Calculated properties

VSb₂Se₄ in #12; r2SCAN+rVV10; N_v at 300 K 9.1e+19 cm^-3; ΔE to next VB (same spin) 0.17 eV; energy offset to the valence-band maximum of the other spin channel 0.83 eV
V₂FeRuAs₂ in #6; r²SCAN; mean Bader charge on vanadium atoms 1.14 e; mean Bader charge on iron atoms -0.39 e; mean Bader charge on ruthenium atoms -0.73 e; mean Bader charge on arsenic atoms -0.59 e
Y3CuGe2 in Pnma; r²SCAN; orbital-resolved DOS at E_F for Y 4d (eV⁻¹ per Y atom) 0.78; orbital-resolved DOS at E_F for Cu 3d (eV⁻¹ per Cu atom) 0.089; orbital-resolved DOS at E_F for Ge 4s (eV⁻¹ per Ge atom) 0.007; orbital-resolved DOS at E_F for Ge 4p (eV⁻¹ per Ge atom) 0.18
Ba₂Pd₄AgIn₃ in #115; r²SCAN; average volume of barium atoms by Bader partitioning 26.8 Å³; average volume of palladium atoms by Bader partitioning 24.9 Å³; average volume of silver atoms by Bader partitioning 22.7 Å³; average volume of indium atoms by Bader partitioning 22.6 Å³